Computed values

| Formula | System | Functional | Signed vertical distance of C above the clean slab's top atoms [Å] | Nearest-neighbor C–Ti distance [Å] | Nearest-neighbor C–Al distance [Å] | q_Bader(C) [e] |
|---|---|---|---|---|---|---|
| atomic C on the Al-terminated γ-TiAl(110) surface | indices of the four-atom cell, 1.5 C atoms/nm², most stable site | rev-vdW-DF2 | 0.04 | 1.97 | 2.02 | -2.10 |